With r2SCAN+D3(BJ), we obtain for CuBiSeCl2 (space group Cmcm) (+2.4% biaxial strain in the (001) plane, other dimensions held) a mean distance to the nearest neighbour of 2.608 Å, a shortest distance from Cl to its first shell of neighbours of 2.790 Å and a longest distance from Cl to its first shell of neighbours of 2.919 Å. With DFT (LDA), we obtain for BaSrZr2O6 (space group Amm2) (remark: doubtful: it includes the strain energy of another functional's geometry) a formation energy of -3.79 eV per atom. Calculations on BAlNSb (space group Pmm2) with DFT (PBE) yield a formation energy of 0.01 eV per atom. Calculations on CrNiSe2 (space group P-3m1) (at 5 GPa) with hybrid DFT (HSE06) yield a net magnetic moment of 0.50 μB per atom.